Computed values

We ran DFT (PBEsol) on the point defect Hg$_{\mathrm{Cu}}$ (site 2 of 2) in famatinite-type Cu$_3$SbSe$_4$ (1 of 12 replaced) and found that its average DOS within approximately ±0.4 eV of the Fermi level is 0.388 states/eV per atom.
When UWN4 in P4/mmm is calculated with DFT (r2SCAN), the density ρ is 12.12 g cm⁻³, the mean distance to the closest neighbouring atom is 2.174 Å, the avg. distance from U to its 8 NNs is 2.237 Å and the avg. distance from W to its 8 NNs is 2.162 Å.
When a (100) film of IrSn4 (about 13 Å thick) is calculated with hybrid DFT (HSE06), the WF is 4.3 eV.
When the (001) surface plane of orthorhombic yttrium silver selenide YAgSe$_2$ in P2$_1$2$_1$2$_1$, #19 (t$_{film}$ = 20.4 Å) is calculated with r2SCAN+rVV10+SOC, the electron affinity is 4.5 eV.
When the (10-11) surface of Ta5Ni8 in R-3m (4.1 Å film) is calculated with DFT (r2SCAN), the surface energy σ is 2.6 J/m^2.
We ran DFT-LDA on the (100) surface plane of tetragonal Ag-In-Sn compound AgIn$_2$Sn$_2$ in I4mm, #107 (t$_{film}$ = 13.0 Å) and found that its average DOS within approximately ±0.2 eV of the Fermi level is 0.462 states/eV per atom.
We ran r2SCAN+rVV10 on the (10$\bar{1}$0) surface plane of hexagonal Nb-Cu-Al compound Nb$_2$CuAl$_3$ in P6$_3$/mmc, #194 (t$_{film}$ = 13.3 Å) and found that its surface energy σ is 2.5 J/m^2.
When the neutral point defect V$_{\mathrm{P}}$ (site 1 of 4) in rhombohedral indium aluminum phosphide InAl$_2$P$_3$ in R3, #146 (supercell of 48 atoms) is calculated with r2SCAN+D3(BJ)-ATM, the M$_{tot}$ per cell is 1 μ_B and the largest atomic spin magnetic moment is 0.092 μ_B.
When a neutral Au interstitial in Ca3Au2Zn9 in C2/m (28-atom cell) is calculated with DFT (r2SCAN), the average DOS within approximately ±0.4 eV of the Fermi level is 0.333 states/eV per atom.
When a neutral Al vacancy (next to 8 Al and 4 V) in NbVAl6 in P4/mmm (32-atom cell, from the pure elements) is calculated with hybrid DFT (HSE06) (remark: doubtful: it includes the strain energy of another functional's geometry), the formation enthalpy is 2.8 eV.
We ran DFT (r2SCAN) on V substituting for W in NbW2MoCo8 in P-4m2 (1 in 4) and found that its average DOS within approximately ±0.4 eV of the Fermi level is 1.055 states/eV per atom, its DOS spin polarization near E$_F$ is -19.76 %, its M$_{tot}$ per cell is 31.42 μ_B and its largest atomic spin magnetic moment is 1.853 μ_B.
When neutral V(N) (site 3 of 8) in InGaAl2N4 in Pm (32-atom cell, μi = μi(pure element)) is calculated with DFT (r2SCAN), the formation enthalpy is 4.8 eV.
When the neutral point defect Cu$_{\mathrm{Au}}$ in cubic Zr-Au-Cu compound ZrAuCu$_4$ in F$\bar{4}$3m, #216 (supercell of 24 atoms) is calculated with r2SCAN-L, the average DOS within approximately ±0.4 eV of the Fermi level is 0.448 states/eV per atom.
When tetragonal indium gallium aluminum telluride InGaAlTe$_4$ in I$\bar{4}$, #82 is calculated with DFT-LDA, the formation energy from the elements is -0.2 eV/atom.
We ran r2SCAN+SOC on Pb substituting for Ag (next to 10 Ag and 2 Sn) in Ag8Sn in I4/mmm (1 in 24) (remark: doubtful: it includes the strain energy of another functional's geometry) and found that its energy of substitution is 0.7 eV.
When the (001) surface plane of perovskite GaYO$_3$ in Pnma, #62 (t$_{film}$ = 7.9 Å) is calculated with hybrid DFT (HSE06), the calculated direct gap E$_g$,dir is 4.365 eV.
We ran r2SCAN+D3(BJ) on the point defect Sn$_{\mathrm{S}}$ in 2H-TaS$_2$ in P6$_3$/mmc, #194 (1 of 16 replaced) (remark: doubtful: the average over energy may be far from the value at the Fermi level itself, and can even change the other way) and found that its average DOS within approximately ±0.4 eV of the Fermi level is 0.442 states/eV per atom.
We ran PET-OMAD-S (machine-learned potential) on BaAuGa in P213 and found that its minimum optical phonon frequency ω$_{min}$ at the Γ point (imaginary modes negative) is 22.15 cm^-1.
When the neutral point defect V$_{\mathrm{Rb}}$ in monoclinic cesium rubidium silver antimonide CsRbAgSb in P2$_1$/m, #11 (supercell of 32 atoms) is calculated with DSH, the M$_{tot}$ per cell is 1 μ_B and the largest atomic spin magnetic moment is 0.132 μ_B.
We ran DFT (PBEsol) on the (110) surface plane of tetragonal Sr-Mg-Al compound Sr$_4$Mg$_3$Al in P4/mmm, #123 (t$_{film}$ = 14.3 Å) and found that its average DOS within approximately ±0.2 eV of the Fermi level is 0.901 states/eV per atom.
We ran mBEEF on the neutral point defect Vac$_{\mathrm{V}}$ in cubic Zr-V-W compound ZrV$_4$W in F$\bar{4}$3m, #216 (supercell of 24 atoms) and found that its average DOS within approximately ±0.4 eV of the Fermi level is 1.165 states/eV per atom.
We ran hybrid DFT (HSE06) on the (11-20) surface of Cd3S2Te in P3m1 (10.7 Å film) and found that its calculated direct gap E$_g$,dir is 1.941 eV.
When orthorhombic Au$_4$K$_4$SeS$_7$ in Imm2, #44 is calculated with MACE-MPA-0 (machine-learned potential), the formation energy from the elements is -0.6 eV/atom.
When rhombohedral Zn$_7$S$_4$Te$_3$ in R3m, #160 is calculated with r2SCANh+SOC, the calculated maximum bandgap in the neighbourhood of the Fermi energy is 0.916 eV and the calculated HOMO-LUMO gap is 0.916 eV.